At the RPBE//rev-vdW-DF2 level, the reaction C2H4* + O* → CH2CH* + OH* on the Ni(111) surface (remark: not checked against measurements) shows a reaction energy (each species adsorbed separately) of 0.31 eV.
According to ωB97M-V//ωB97X-D3(BJ), gaseous ReMe (name: methylrhenium) has a vertical ionization energy of 7.29 eV.
At the B3LYP-D4/C-PCM with 12 explicit outer waters level, [Ru(NH3)(OH)4(H2O)] dissolved in water (oct., spin mult. 3) shows a mean bond length from Ru to ammonia of 2.119 Å, a mean bond length from Ru to hydroxide of 1.970 Å, a mean bond length from Ru to water of 2.081 Å, a number of hydrogen bonds donated to the outer waters of 7 and a number of hydrogen bonds accepted from the outer waters of 6.
At the r²SCAN+rVV10 level, one Nb adatom on unsupported graphene with a four-atom hole (a C and its three first neighbours) whose 6 dangling bonds are each passivated by one H (at its adsorption site) shows a Bader charge of Nb of 1.16 e, a Hirshfeld moment of Nb of 2.03 μB, a net spin moment of 3 μB and a shortest Nb-C distance of 2.15 Å.